Calculated properties

At the r2SCAN level, half-Heusler ScPdSb (space group F-43m) shows a mean longitudinal polar phonon of 28 meV.
At the r2SCAN level, CuLuO2 (space group #194) shows a mean longitudinal polar phonon of 52 meV.
According to r2SCAN, ZnCu2SiSe3S (space group #8) has a mean longitudinal polar phonon of 32 meV.
According to r2SCAN+rVV10 and r2SCAN, Cu2Ba2S3 (space group #12) has a mean longitudinal polar phonon of 27 meV.
At the r2SCAN level, TiSn7O16 (space group Immm) shows a mean longitudinal polar phonon of 73 meV.
At the r2SCAN+rVV10 and r2SCAN level, AlScTe3 (space group #40) shows a mean longitudinal polar phonon of 30 meV.
According to r2SCAN, zinc blende ZnS has a mean longitudinal polar phonon of 42 meV.
At the r2SCAN level, AlGaCu2S4 (space group #82) shows a mean longitudinal polar phonon of 46 meV.